Formula  Symmetry  Functional  Result
Na2LaHgF8  P-1  r2SCAN  electrons per atom (filled shells, La 5d) 0.9; band centre from the valence band top (filled shells, La 5d) -2.27 eV; electrons per atom (filled shells, La 4f) 0.2; band centre from the valence band top (filled shells, La 4f) -1.36 eV; electrons per atom (filled shells, Hg 5d) 9.5; band centre from the valence band top (filled shells, Hg 5d) -4.74 eV
V4AuGeN2  P-6m2  r2SCAN  electrons per atom (filled shells, V 3d) 3.8; band centre from the Fermi level (filled shells, V 3d) -2.59 eV; electrons per atom (filled shells, Au 5d) 9.6; band centre from the Fermi level (filled shells, Au 5d) -4.79 eV; electrons per atom (filled shells, Ge 4s) 1.5; band centre from the Fermi level (filled shells, Ge 4s) -9.20 eV